With MACE-MPA-0 (machine-learned potential), we obtain for M-yttrium orthotantalate in No. 15 an energy relative to the P2/c structure of 4.37 meV/atom.
Calculations on ordered Sn0.5Ge0.5 in No. 194 with r2SCAN (remark: doubtful) yield an energy relative to the P2/c structure of 26.71 meV/atom.
Calculations on zinc tungsten oxide in No. 15 with LDA (remark: doubtful: it includes the strain energy of another functional's geometry) yield an energy relative to the P2/c structure of 66.84 meV/atom.
With MS2, we obtain for aluminum orthotantalate in No. 7 (remark: doubtful: it includes the strain energy of another functional's geometry) an energy relative to the P2/c structure of 23.91 meV/atom.